{"formula": "Nb2RhC", "sg": "P63/mmc", "xc": "DFT-r2SCAN", "ΔHf [eV/atom]": -0.50}
{"formula": "CaBiO2Br", "sg": "I4mm", "xc": "r2SCAN+rVV10", "density [g/cm^3]": 6.21, "decomposition energy (negative if stable) [meV/atom]": 5, "cohesive energy [eV/atom]": 4.52}
{"formula": "Sc2FeIr3", "sg": "P-3m1, trigonal", "xc": "DFT-PBE", "ΔHf [eV/atom]": -0.61}
{"formula": "GeCl", "sg": "P-3m1", "xc": "DFT-HSE06", "computed Eg^dir [eV]": 1.16}
{"formula": "SrCdOsO5", "sg": "C2/c, monoclinic", "xc": "DFT-r2SCAN", "magnetization M [μB per atom]": 0.00}
{"formula": "ThOI", "sg": "P4/nmm", "xc": "r2SCAN+rVV10", "mean atomic volume [Å3/atom]": 24.6}
{"formula": "KAgF6", "sg": "R-3m", "xc": "DFT-r2SCAN", "magnetization M [μB per atom]": 0.00}
{"formula": "BaPH", "sg": "P21/m, monoclinic", "xc": "r2SCAN+rVV10", "ΔHf [eV/atom]": -0.92}